Within r2SCAN, an O atom (bonded to 1 Ga and 2 Zn; 2.37 Å from the defect) at an O vacancy (charge +2; the missing O was bonded to 2 Ga and 2 Zn; nearest metals Ga at 1.8 Å, Ga at 2.0 Å, Zn at 2.1 Å, Zn at 2.6 Å and Zn at 3.4 Å) in amorphous gallium-zinc oxide (1:1 Ga:Zn) (remark: such values missed their lab check; a learned potential made the glass) is found to have a ¹⁷O quadrupolar coupling constant C_Q of 5.04 MHz and an EFG asymmetry parameter η of 0.20.
Within LAK on r2SCAN geometries, an O atom (bonded to 1 In, 1 Ga and 1 Zn; 3.64 Å from the defect) at an O vacancy (charge +2; the missing O was bonded to 2 In and 1 Ga; nearest metals In at 2.2 Å, Ga at 2.8 Å, In at 3.0 Å, Zn at 3.2 Å and Ga at 3.3 Å) in amorphous multicomponent oxide with In, Ga and Zn cations in a mole ratio of 1:3:2 (remark: such values missed their lab check; a learned potential made the glass) is found to have a ¹⁷O quadrupolar coupling constant C_Q of 4.10 MHz.
Within HSE06 on r2SCAN geometries, an O atom (bonded to 3 Ga; 3.98 Å from the defect) at an O vacancy holding two H (charge +2; as one H on metal and a hydroxyl; the missing O was bonded to 4 Zn; nearest metals Zn at 1.8 Å, Zn at 2.1 Å, Zn at 2.7 Å, Zn at 2.9 Å and Ga at 3.5 Å) in amorphous multicomponent oxide with In, Ga and Zn cations in a mole ratio of 1:3:6 (remark: such values missed their lab check; a learned potential made the glass) is found to have a ¹⁷O quadrupolar coupling constant C_Q of 5.63 MHz.
An O atom (bonded to 1 In and 2 Zn; 1.84 Å from the defect) at interstitial H (charge +1; as a hydroxyl; nearest metals Zn at 2.4 Å, Zn at 2.6 Å, Zn at 2.6 Å, Zn at 2.8 Å and Zn at 2.9 Å) in amorphous indium-zinc oxide (1:5 In:Zn) was studied in HSE06 on r2SCAN geometries (remark: such values missed their lab check; a learned potential made the glass; includes a lasting rearrangement of the glass; the sign means little, as η is near 1), where its ¹⁷O quadrupolar coupling constant C_Q equals -3.41 MHz.
An O atom (bonded to 1 In, 1 Ga and 1 Zn; 2.98 Å from the defect) at interstitial H (charge -1; as H on metal; nearest metals Ga at 1.6 Å, In at 2.2 Å, Zn at 2.6 Å, Zn at 2.7 Å and Ga at 3.6 Å) in amorphous multicomponent oxide with In, Ga and Zn cations in a mole ratio of 1:1:2 was studied in HSE06 on r2SCAN geometries (remark: such values missed their lab check; a learned potential made the glass; usually not the lowest form at this charge; includes a lasting rearrangement of the glass), where its ¹⁷O quadrupolar coupling constant C_Q equals 6.06 MHz.
Within r2SCAN, an O atom (bonded to 2 In and 1 Ga; 2.70 Å from the defect) at interstitial H (charge -1; as a hydroxyl; nearest metals In at 2.5 Å, In at 2.6 Å, Ga at 2.6 Å, In at 2.6 Å and In at 2.8 Å) in amorphous multicomponent oxide with In, Ga and Zn cations in a mole ratio of 3:2:1 (remark: such values missed their lab check; a learned potential made the glass; it may ionize in a larger cell; metals trap two of the electrons, and in HSE06 such forms are almost never as stable as charge +1) is found to have a ¹⁷O quadrupolar coupling constant C_Q of 3.41 MHz and an EFG asymmetry parameter η of 0.79.
An O atom (bonded to 1 In, 1 Ga and 2 Zn; 2.61 Å from the defect) at an O vacancy with one H 2.1 Å away (charge -1; as H on metal; the missing O was bonded to 2 Ga and 1 Zn; the metals nearest to the vacant site are Ga at 1.4 Å, Ga at 1.4 Å, Zn at 1.9 Å, Ga at 3.8 Å and In at 3.8 Å) in InGaZnO4 in a low-density amorphous state at 5.24 g/cm³ was studied in HSE06 on r2SCAN geometries (remark: such values missed their lab check; a learned potential made the glass; metals trap two of the electrons, and in HSE06 such forms are almost never as stable as charge +1), where its ¹⁷O quadrupolar coupling constant C_Q equals 2.57 MHz.
An O atom (bonded to 1 In and 2 Ga; 2.71 Å from the defect) at an O vacancy holding one H (charge +1; as H on metal; the missing O was bonded to 3 Ga; nearest metals Ga at 1.6 Å, Ga at 2.8 Å, Ga at 2.9 Å, In at 3.1 Å and Ga at 3.5 Å) in amorphous indium-gallium oxide (1:2 In:Ga) was studied in HSE06 on r2SCAN geometries (remark: such values missed their lab check; a learned potential made the glass), where its ¹⁷O quadrupolar coupling constant C_Q equals 4.62 MHz.
An O atom (bonded to 3 Ga at 1.81 to 1.90 Å) in amorphous multicomponent oxide with In, Ga and Zn cations in a mole ratio of 2:3:1 (quenched, defect-free, sample ID 6) was studied in LAK on r2SCAN geometries (remark: such values missed their lab check; a learned potential made the glass), where its ¹⁷O quadrupolar coupling constant C_Q equals 5.61 MHz.
Within r2SCAN, an O atom (bonded to 1 Ga and 2 Zn; 3.00 Å from the defect) at an O vacancy holding one H (charge -1; as H on metal; the missing O was bonded to 1 Ga and 3 Zn; nearest metals Zn at 1.6 Å, Zn at 2.2 Å, Zn at 2.2 Å, Ga at 2.3 Å and Zn at 3.3 Å) in amorphous gallium-zinc oxide (1:5 Ga:Zn) (remark: such values missed their lab check; a learned potential made the glass; it may ionize in a larger cell; metals trap two of the electrons, and in HSE06 such forms are almost never as stable as charge +1) is found to have a ¹⁷O quadrupolar coupling constant C_Q of 4.89 MHz and an EFG asymmetry parameter η of 0.53.
An O atom (bonded to 1 In, 1 Ga and 2 Zn; 2.44 Å from the defect) at an O vacancy holding two H (charge 0; as two H on metals; the missing O was bonded to 3 In and 1 Zn; nearest metals In at 2.0 Å, In at 2.1 Å, Zn at 2.5 Å, In at 2.6 Å and Zn at 3.2 Å) in amorphous multicomponent oxide with In, Ga and Zn cations in a mole ratio of 2:1:3 was studied in r2SCAN (remark: such values missed their lab check; a learned potential made the glass), where its ¹⁷O quadrupolar coupling constant C_Q equals 1.82 MHz and its EFG asymmetry parameter η equals 0.86.
An O atom (bonded to 3 In; 3.18 Å from the defect) at interstitial H (charge -1; as a hydroxyl; nearest metals In at 2.6 Å, In at 2.7 Å, In at 2.7 Å, In at 3.0 Å and In at 3.1 Å) in amorphous indium-zinc oxide (5:1 In:Zn) was studied in LAK on r2SCAN geometries (remark: such values missed their lab check; a learned potential made the glass; it may ionize in a larger cell; metals trap two of the electrons, and in HSE06 such forms are almost never as stable as charge +1; includes a lasting rearrangement of the glass), where its ¹⁷O quadrupolar coupling constant C_Q equals 4.55 MHz.
Within LAK on r2SCAN geometries, an O atom (bonded to 4 In; 3.75 Å from the defect) at an O vacancy (charge +2; the missing O was bonded to 3 In; nearest metals In at 2.0 Å, In at 2.0 Å, In at 2.2 Å, In at 3.4 Å and In at 3.4 Å) in amorphous indium-zinc oxide (2:1 In:Zn) (remark: such values missed their lab check; a learned potential made the glass; the sign means little, as η is near 1) is found to have a ¹⁷O quadrupolar coupling constant C_Q of -2.19 MHz.
An O atom (bonded to 4 In; 3.83 Å from the defect) at interstitial H (charge -1; as H on metal; nearest metals In at 1.8 Å, Zn at 2.0 Å, In at 2.6 Å, Ga at 3.0 Å and Ga at 3.2 Å) in amorphous multicomponent oxide with In, Ga and Zn cations in a mole ratio of 4:1:1 was studied in LAK on r2SCAN geometries (remark: such values missed their lab check; a learned potential made the glass; usually not the lowest form at this charge), where its ¹⁷O quadrupolar coupling constant C_Q equals -1.81 MHz.
Within LAK on r2SCAN geometries, an O atom (bonded to 2 In and 1 Ga at 1.86 to 2.09 Å) in amorphous indium-gallium oxide (2:1 In:Ga) (quenched, defect-free, sample ID 7) (remark: such values missed their lab check; a learned potential made the glass) is found to have a ¹⁷O quadrupolar coupling constant C_Q of 4.86 MHz.
Within HSE06 on r2SCAN geometries, an O atom (bonded to 2 Ga and 2 Zn; 2.65 Å from the defect) at an O vacancy (charge +2; the missing O was bonded to 1 Ga and 3 Zn; nearest metals Zn at 2.3 Å, Zn at 2.4 Å, Zn at 2.7 Å, Ga at 3.0 Å and Ga at 3.5 Å) in amorphous gallium-zinc oxide (1:2 Ga:Zn) (remark: such values missed their lab check; a learned potential made the glass) is found to have a ¹⁷O quadrupolar coupling constant C_Q of -2.52 MHz.
An O atom (bonded to 2 In and 1 Ga; 3.26 Å from the defect) at interstitial H (charge +1; as a hydroxyl; nearest metals Ga at 2.4 Å, Ga at 2.4 Å, Ga at 2.8 Å, Zn at 3.0 Å and Ga at 3.1 Å) in amorphous In-Ga-Zn oxide (In:Ga:Zn = 1:4:1) was studied in r2SCAN (remark: such values missed their lab check; a learned potential made the glass), where its ¹⁷O quadrupolar coupling constant C_Q equals 6.55 MHz and its EFG asymmetry parameter η equals 0.57.
An O atom (bonded to 2 In and 2 Zn; 3.27 Å from the defect) (the higher in coupling of 2 such) at an O vacancy with one H 4.2 Å away (charge +1; as H on metal; the missing O was bonded to 3 In and 1 Zn; the metals nearest to the vacant site are In at 2.0 Å, In at 2.3 Å, In at 2.5 Å, Zn at 2.6 Å and Zn at 2.6 Å) in amorphous indium-zinc oxide (1:1 In:Zn) was studied in LAK on r2SCAN geometries (remark: such values missed their lab check; a learned potential made the glass), where its ¹⁷O quadrupolar coupling constant C_Q equals 2.48 MHz.
An O atom (bonded to 2 Ga and 1 Zn; 3.00 Å from the defect) at an O vacancy with one H 2.1 Å away (charge -1; as H on metal; the missing O was bonded to 3 Ga; the metals nearest to the vacant site are Ga at 1.5 Å, Ga at 1.7 Å, Ga at 2.5 Å, Ga at 3.5 Å and Zn at 3.5 Å) in amorphous gallium-zinc oxide (5:1 Ga:Zn) was studied in LAK on r2SCAN geometries (remark: such values missed their lab check; a learned potential made the glass; metals trap two of the electrons), where its ¹⁷O quadrupolar coupling constant C_Q equals 2.24 MHz.
Within r2SCAN, an O atom (bonded to 1 In and 3 Zn; 2.36 Å from the defect) at interstitial H (charge -1; as H on metal; nearest metals Zn at 1.6 Å, Zn at 1.9 Å, In at 2.2 Å, Zn at 3.0 Å and Zn at 3.1 Å) in amorphous indium-zinc oxide (1:3 In:Zn) (remark: such values missed their lab check; a learned potential made the glass; usually not the lowest form at this charge) is found to have a ¹⁷O quadrupolar coupling constant C_Q of 2.58 MHz and an EFG asymmetry parameter η of 0.09.
An O atom (bonded to 3 In; 3.14 Å from the defect) at interstitial H (charge -1; as a hydroxyl; nearest metals Zn at 2.6 Å, In at 2.9 Å, In at 2.9 Å, Ga at 3.0 Å and In at 3.1 Å) in amorphous In-Ga-Zn oxide (In:Ga:Zn = 3:1:1) was studied in LAK on r2SCAN geometries (remark: such values missed their lab check; a learned potential made the glass; it may ionize in a larger cell; metals trap two of the electrons, and in HSE06 such forms are almost never as stable as charge +1), where its ¹⁷O quadrupolar coupling constant C_Q equals 4.72 MHz.
An O atom (bonded to 3 Ga at 1.85 to 2.02 Å) in amorphous indium-gallium oxide (1:5 In:Ga) (quenched, defect-free, sample ID 7) was studied in LAK on r2SCAN geometries (remark: such values missed their lab check; a learned potential made the glass), where its ¹⁷O quadrupolar coupling constant C_Q equals 5.03 MHz.
Within r2SCAN with semicore states, an O atom (bonded to 3 Ga at 1.86 to 1.95 Å) (the lower in coupling of 2 such) in amorphous gallium-zinc oxide (2:1 Ga:Zn) (quenched, defect-free, sample ID 5) (remark: such values missed their lab check; a learned potential made the glass) is found to have a ¹⁷O quadrupolar coupling constant C_Q of 4.86 MHz.
An O atom (neighbours In at 2.05 Å (which has 4 O), In at 2.15 Å (5 O), In at 2.27 Å (5 O); 2.35 Å from the defect) at an O vacancy (charge +2; the missing O was bonded to 2 In and 2 Zn; nearest metals Zn at 2.2 Å, In at 2.5 Å, Zn at 2.6 Å, In at 2.6 Å and Zn at 3.3 Å) in amorphous In-Zn oxide (In:Zn = 1:2) was studied in HSE06 on r2SCAN geometries (remark: such values missed their lab check; a learned potential made the glass), where its ¹⁷O quadrupolar coupling constant C_Q equals 5.85 MHz and its EFG asymmetry parameter η equals 0.14.